Compound; Space group; Functional; Result
orthorhombic La₃Sn₇; Cmmm; r2SCAN; "number of electrons in occupied 5d states per La atom 2.3; lanthanum 5d band centre (filled states only, Fermi level at zero) -2.36 eV; number of electrons in occupied 4f states per La atom 0.2; lanthanum 4f band centre (filled states only, Fermi level at zero) -1.19 eV; number of electrons in occupied 5s states per Sn atom 1.5; tin 5s band centre (filled states only, Fermi level at zero) -6.96 eV"
tetragonal PrZnSbO; P4/nmm; r2SCAN; "number of electrons in occupied 5p states per Sb atom 4.4; mean energy of the filled antimony 5p states measured from the valence band edge -2.73 eV; number of electrons in occupied 2p states per O atom 4.8; mean energy of the filled oxygen 2p states measured from the valence band edge -4.38 eV"
hexagonal NbFeB; P6̄2m; r2SCAN; "number of electrons in occupied 4d states per Nb atom 4.2; niobium 4d band centre (filled states only, Fermi level at zero) -3.06 eV; number of electrons in occupied 3d states per Fe atom 6.7; iron 3d band centre (filled states only, Fermi level at zero) -2.43 eV; number of electrons in occupied 2p states per B atom 2.7; boron 2p band centre (filled states only, Fermi level at zero) -3.52 eV"
monoclinic Mn₂CoPt₈; C2/m; r2SCAN; "number of electrons in occupied 3d states per Mn atom 5.5; manganese 3d band centre (filled states only, Fermi level at zero) -3.11 eV; number of electrons in occupied 3d states per Co atom 7.5; cobalt 3d band centre (filled states only, Fermi level at zero) -2.90 eV; number of electrons in occupied 5d states per Pt atom 9.0; platinum 5d band centre (filled states only, Fermi level at zero) -3.49 eV"
orthorhombic Ca₂Au₃In₅; Cmc2₁; r2SCAN; "number of electrons in occupied 5d states per Au atom 9.6; gold 5d band centre (filled states only, Fermi level at zero) -5.05 eV; number of electrons in occupied 5s states per In atom 1.3; indium 5s band centre (filled states only, Fermi level at zero) -5.52 eV; number of electrons in occupied 5p states per In atom 2.4; indium 5p band centre (filled states only, Fermi level at zero) -3.01 eV"
trigonal TaHS; P3̄m1; r2SCAN+rVV10; "number of electrons in occupied 5d states per Ta atom 4.0; tantalum 5d band centre (filled states only, Fermi level at zero) -3.82 eV; number of electrons in occupied 1s states per H atom 1.1; hydrogen 1s band centre (filled states only, Fermi level at zero) -7.11 eV; number of electrons in occupied 3p states per S atom 4.3; sulfur 3p band centre (filled states only, Fermi level at zero) -3.89 eV"
TiNiIr2; P4/mmm; r2SCAN; "number of electrons in occupied 3d states per Ti atom 2.9; titanium 3d band centre (filled states only, Fermi level at zero) -2.90 eV; number of electrons in occupied 3d states per Ni atom 8.7; nickel 3d band centre (filled states only, Fermi level at zero) -2.18 eV; number of electrons in occupied 5d states per Ir atom 7.9; iridium 5d band centre (filled states only, Fermi level at zero) -3.44 eV"
Ba2UPuO6; I4/m; r2SCAN+U; "number of electrons in occupied 6d states per Pu atom 1.2; mean energy of the filled plutonium 6d states measured from the valence band edge -4.50 eV; number of electrons in occupied 5f states per Pu atom 5.3; mean energy of the filled plutonium 5f states measured from the valence band edge -0.42 eV; number of electrons in occupied 2p states per O atom 4.8; mean energy of the filled oxygen 2p states measured from the valence band edge -3.92 eV"